[SCAN] triclinic tetrathiafulvalene (C6H4S4), P = 4.5 GPa: orientationally averaged effective hole mass (harmonic average) = 1.613 mₑ
[r2SCAN+D3(BJ)] C5H7I2N5 in Pnma: orientationally averaged effective hole mass (harmonic average) = 3.421 mₑ
[r²SCAN] Mg2Hg3S5 in I-4m2: orientationally averaged effective hole mass (harmonic average) = 0.375 mₑ
[r2SCAN+D3(BJ)] C4H4N2O3 in P-1, at 6 GPa: orientationally averaged effective hole mass (harmonic average) = 2.424 mₑ
[PBEsol+D3(BJ)] C22H15I2O6P in P1 (remark: doubtful): orientationally averaged effective hole mass (harmonic average) = 2.361 mₑ
[r²SCAN] Mg2Cd4Se5S in P1: orientationally averaged effective hole mass (harmonic average) = 0.375 mₑ
[r2SCAN+rVV10] C10H14O4Pt in P-1 (remark: doubtful): orientationally averaged effective hole mass (harmonic average) = 2.193 mₑ
[SG4] tin oxide SnO2 in P2_1/c (remark: doubtful): orientationally averaged effective hole mass (harmonic average) = 3.390 mₑ
[PBEsol] 3R-AlAgO2, uniaxial strain ∥ [11-20]: +1.5% (remark: doubtful): orientationally averaged effective hole mass (harmonic average) = 1.115 mₑ
[PBEsol] indium cadmium chromium bromide InCdCrBr6 in P312 (remark: doubtful): orientationally averaged effective hole mass (harmonic average) = 0.501 mₑ
[PBEsol] ordered In0.6Al0.3Ga0.1P in Pm, (100) biaxial strain, ε_∥ = -4.5%, ε_⊥ = 0: orientationally averaged effective hole mass (harmonic average) = 0.254 mₑ, energy difference ΔE with respect to the unstrained lattice = 58.16 meV per atom, mean in-plane stress σ_∥ (positive = tensile) = -9.651 GPa
[r2SCAN+SOC] LuOH in R-3m: orientationally averaged effective hole mass (harmonic average) = 0.824 mₑ
[PBEsol] sodium gallium iodide Na2GaI3 in C2/m, atomic ordering with C2/m symmetry (remark: doubtful): orientationally averaged effective hole mass (harmonic average) = 1.310 mₑ
[PBEsol] 21R-SiC in R3m, P = 4 GPa: orientationally averaged effective hole mass (harmonic average) = 0.632 mₑ [lab value: SiC (alpha, wurtzite, P63mc) at ambient pressure: hole mass 1 m_e (300 K)]
[SCC-DFTB+LJ (tight binding)] C24H28N2O4 in C2/c (remark: doubtful): orientationally averaged effective hole mass (harmonic average) = 4.508 mₑ
[GLLB-SC] β-CuCNS in R3m, +1.6% [11-20] uniaxial strain, lateral dimensions fixed: orientationally averaged effective hole mass (harmonic average) = 0.735 mₑ